K2SrTh2Mo6O24 (space group P-1), Cd on Sr's site
functional: r2SCAN, against HSE06's band edges
donor level below the CBM: 2.97 eV

ordered BeGe0.5Si0.5N2 (space group I-4), Co_{Si} center
functional: r2SCAN, against HSE06's band edges
donor level below the CBM: 2.95 eV
acceptor ionization energy: 2.25 eV
min(ET − EV, EC − ET) for the deepest defect level: 2.25 eV